Calculations on the reactant complex (RC) of the protolysis ScBr3(g) + HCl(g) → ScBr2Cl(g) + HBr(g) (singlet spin state) with PW6B95-D3(BJ)//ωB97X-D3(BJ) (remark: not checked against measurements) yield a H − H(separated reactants) at 298 K of -56.7 kJ/mol.
With r2SCAN-D4//ωB97X-D3(BJ), we obtain for the reactant complex of the gas-phase abstraction Ir(acac)(CO)2 + NH2 → Ir(CH3C(O)CHC(CH2)O)(CO)2 + NH3 (doublet; acac: acetylacetonate) (remark: not checked against measurements) a H − H(separated reactants) at 298 K of -12.0 kJ/mol.
Calculations on the post-reactive complex in the gas-phase abstraction reaction of MoCl5 with CH3 to give MoCl4 and CH3Cl (triplet electronic state) with r2SCAN-D4//ωB97X-D3(BJ) (remark: not checked against measurements) yield a H − H(separated reactants) at 298 K of -164.4 kJ/mol.
Calculations on the pre-reaction complex of the gas-phase protolysis TiBr4 + CH3CH(CH3)OH → Ti(CH3CH(CH3)O)Br3 + HBr (singlet spin state) with PW6B95-D3(BJ)//ωB97X-D3(BJ) (remark: not checked against measurements) yield a H − H(separated reactants) at 298 K of -52.7 kJ/mol.
With PW6B95-D3(BJ)//ωB97X-D3(BJ), we obtain for the reactant complex of the gas-phase reaction Hf(N(CH3)2)3Cp + SiH3OH → Hf(N(CH3)2)2(OSiH3)Cp + HN(CH3)2 (singlet; second reactant: a molecular model of a lone silanol, in its smallest model; surface modeled: silica) (remark: not checked against measurements) a H − H(separated reactants) at 298 K of -59.2 kJ/mol.
With ωB97M-V//ωB97X-D3(BJ), we obtain for the entrance-channel complex of MoOF4(g) + Si(NH2)(OSiH3)3(g) → Mo(OSi(OSiH3)3)(NH2)F4(g) (singlet; second reactant: a molecular model of an amino group on oxide; surface modeled: silicon oxynitride) (remark: not checked against measurements) a H − H(separated reactants) at 298 K of -52.5 kJ/mol.
With ωB97M-V//ωB97X-D3(BJ), we obtain for the reactant complex of the gas-phase reaction Al(CH3CH(CH3)O)(CH3)2 + Si(OH)2(OSiH3)2 → Al(OSi(OH)(OSiH3)2)(CH3)2 + CH3CH(CH3)OH (singlet; second reactant: a molecular model of a geminal silanol; surface modeled: silica) (remark: not checked against measurements) a H − H(separated reactants) at 298 K of -107.0 kJ/mol.
Calculations on the reactant-complex minimum on the gas-phase potential energy surface for CH3CH2OH + SiH(NH2)3 → H2 + Si(NH2)3(OCH2CH3) (singlet; second reactant: a molecular model of a hydride on nitride; surface modeled: silicon nitride) with PBE0-D3(BJ)//ωB97X-D3(BJ) (remark: not checked against measurements) yield a H − H(separated reactants) at 298 K of -30.1 kJ/mol.
Calculations on the pre-reactive complex of MoO2I2 and CH3OH in their gas-phase addition to form MoO(CH3O)(OH)I2 (singlet spin state) with r2SCAN-D4//ωB97X-D3(BJ) (remark: not checked against measurements) yield a H − H(separated reactants) at 298 K of -37.6 kJ/mol.
Calculations on the reactant complex of the gas-phase ligand exchange ScCl3 + Zn(C2H5)2 → Sc(C2H5)Cl2 + Zn(C2H5)Cl (singlet) with PW6B95-D3(BJ)//ωB97X-D3(BJ) (remark: not checked against measurements) yield a H − H(separated reactants) at 298 K of -124.9 kJ/mol.
With ωB97M-V//ωB97X-D3(BJ), we obtain for the reactant complex of the gas-phase reaction HfCp2Cl2 + SiH3OH → Hf(OSiH3)CpCl2 + CpH (singlet; second reactant: a molecular model of a lone silanol, in its smallest model; surface modeled: silica) (remark: not checked against measurements) a H − H(separated reactants) at 298 K of -28.5 kJ/mol.
Calculations on the reactant complex (RC) for the ligand-exchange reaction MoOF4 + AlCl3 → MoOClF3 + AlCl2F in the gas phase (singlet spin state) with ωB97M-V//ωB97X-D3(BJ) (remark: not checked against measurements) yield a H − H(separated reactants) at 298 K of -58.3 kJ/mol.
With ωB97M-V//ωB97X-D3(BJ), we obtain for the reactant complex of the gas-phase silylation Cu(iPr-amd) + SiH4 → Cu(SiH3) + HiPr-amd (singlet; HiPr-amd: N,N'-diisopropylacetamidine, iPr-amd: N,N'-diisopropylacetamidinate) (remark: not checked against measurements) a H − H(separated reactants) at 298 K of -88.4 kJ/mol.
With ωB97M-V//ωB97X-D3(BJ), we obtain for the reactant complex of the gas-phase oxidative addition Ir(MeCp) + HI → IrH(MeCp)I (triplet electronic state) (remark: not checked against measurements; strong spin-orbit coupling is left out) a H − H(separated reactants) at 298 K of -119.1 kJ/mol.
Calculations on the reactant-complex minimum on the gas-phase potential energy surface for WF6 + Si(NH2)4 → W(NH2)F5 + SiF(NH2)3 (singlet; second reactant: a molecular model of an amino group; surface modeled: silicon nitride) with PBE0-D3(BJ)//ωB97X-D3(BJ) (remark: not checked against measurements) yield a H − H(separated reactants) at 298 K of -47.1 kJ/mol.
Calculations on an intermediate in the gas-phase exchange of ligands between MoO2Cl2 and AlI3 to give MoO2ClI and AlClI2 (spin multiplicity 1, containing both the breaking and the forming bonds) with PBE0-D3(BJ)//ωB97X-D3(BJ) (remark: not checked against measurements) yield a H − H(separated reactants) at 298 K of -51.4 kJ/mol.
With PW6B95-D3(BJ)//ωB97X-D3(BJ), we obtain for the reactant complex of the gas-phase protolysis NbI5 + HCOOH → Nb(HCOO)I4 + HI (singlet) (remark: not checked against measurements) a H − H(separated reactants) at 298 K of -62.5 kJ/mol.
Calculations on the reactant complex (RC) of WCl5(g) + SiH(OSiH3)3(g) → W(Si(OSiH3)3)Cl4(g) + HCl(g) (doublet; second reactant: a molecular model of a hydride; surface modeled: silica) with PW6B95-D3(BJ)//ωB97X-D3(BJ) (remark: not checked against measurements; strong spin-orbit coupling is left out) yield a H − H(separated reactants) at 298 K of -59.4 kJ/mol.
With PW6B95-D3(BJ)//ωB97X-D3(BJ), we obtain for the post-reaction complex for the gas-phase ligand metathesis TaF5 + Al(CH3)2Cl → TaClF4 + Al(CH3)2F (singlet spin state) (remark: not checked against measurements) a H − H(separated reactants) at 298 K of -142.7 kJ/mol.
With r2SCAN-D4//ωB97X-D3(BJ), we obtain for the reactant complex of the gas-phase reaction Hf(CH3O)3Cp + Si(OH)(CH3)(OSiH3)2 → Hf(OSi(CH3)(OSiH3)2)(CH3O)3 + CpH (singlet; second reactant: a molecular model of a silanol beside a methyl; surface modeled: a low-k organosilicate) (remark: not checked against measurements) a H − H(separated reactants) at 298 K of -55.8 kJ/mol.
Calculations on the reactant complex (RC) of the protolysis MoO2F2(g) + HCOOH(g) → MoO2(HCOO)F(g) + HF(g) (singlet spin state) with r2SCAN-D4//ωB97X-D3(BJ) (remark: not checked against measurements) yield a H − H(separated reactants) at 298 K of -67.6 kJ/mol.
With ωB97M-V//ωB97X-D3(BJ), we obtain for the reactant complex of the gas-phase abstraction CuCl + H → Cu + HCl (doublet spin state) (remark: not checked against measurements) a H − H(separated reactants) at 298 K of -123.3 kJ/mol.
Calculations on the reactant complex of the gas-phase abstraction Ru(Me-amd)2(CO)2 + H → Ru(CH3NC(CH2)NCH3)(Me-amd)(CO)2 + H2 (doublet; Me-amd: N,N'-dimethylacetamidinate) with ωB97M-V//ωB97X-D3(BJ) (remark: not checked against measurements) yield a H − H(separated reactants) at 298 K of 0.4 kJ/mol.
Calculations on the complex formed between TaBr5 and CH3 prior to the gas-phase abstraction yielding TaBr4 and CH3Br (doublet spin state) with PBE0-D3(BJ)//ωB97X-D3(BJ) (remark: not checked against measurements; strong spin-orbit coupling is left out) yield a H − H(separated reactants) at 298 K of -24.6 kJ/mol.
With r2SCAN-D4//ωB97X-D3(BJ), we obtain for the reactant complex of the gas-phase reaction Si(CH3)3(N(CH3)2) + Si(OH)(OSiH3)3 → Si(OH)(CH3)3 + Si(OSiH3)3(N(CH3)2) (singlet; second reactant: a molecular model of a lone silanol; surface modeled: silica) (remark: not checked against measurements) a H − H(separated reactants) at 298 K of -54.2 kJ/mol.
With PBE0-D3(BJ)//ωB97X-D3(BJ), we obtain for the reactant complex of the gas-phase abstraction MoH2Cp2 + OH → MoHCp2 + H2O (doublet spin state) (remark: not checked against measurements) a H − H(separated reactants) at 298 K of -120.1 kJ/mol.
With PBE0-D3(BJ)//ωB97X-D3(BJ), we obtain for the post-reaction complex for the gas-phase ligand metathesis MoCl4 + AlI3 → MoCl3I + AlClI2 (triplet electronic state) (remark: not checked against measurements) a H − H(separated reactants) at 298 K of -96.7 kJ/mol.
With PBE0-D3(BJ)//ωB97X-D3(BJ), we obtain for the reactant complex of the gas-phase oxidative addition Ir(hfac)(CO) + NH3 → IrH(hfac)(NH2)(CO) (singlet; hfac: hexafluoroacetylacetonate) (remark: not checked against measurements) a H − H(separated reactants) at 298 K of -222.2 kJ/mol.
With PBE0-D3(BJ)//ωB97X-D3(BJ), we obtain for the product complex of the gas-phase ligand exchange Rh(CH2CHCH2)3 + SiH2I2 → Rh(CH2CHCH2)2I + SiH2ICH2CHCH2 (singlet) (remark: not checked against measurements) a H − H(separated reactants) at 298 K of -62.7 kJ/mol.
With PW6B95-D3(BJ)//ωB97X-D3(BJ), we obtain for the reactant complex of the gas-phase oxidative addition Rh(acac)(cod) + HI → RhH(acac)(cod)I (singlet; acac: acetylacetonate, cod: 1,5-cyclooctadiene) (remark: not checked against measurements) a H − H(separated reactants) at 298 K of -38.4 kJ/mol.
Calculations on the reactant complex of the gas-phase reaction MoCl5 + Si(CH3)(OSiH3)3 → Mo(CH3)Cl4 + SiCl(OSiH3)3 (doublet; second reactant: a molecular model of a methyl; surface modeled: a low-k organosilicate) with PW6B95-D3(BJ)//ωB97X-D3(BJ) (remark: not checked against measurements) yield a H − H(separated reactants) at 298 K of -46.0 kJ/mol.
Calculations on the reactant complex of the gas-phase ligand exchange CuCl + Al(N(CH3)2)3 → Cu(N(CH3)2) + Al(N(CH3)2)2Cl (singlet) with PBE0-D3(BJ)//ωB97X-D3(BJ) (remark: not checked against measurements) yield a H − H(separated reactants) at 298 K of -170.5 kJ/mol.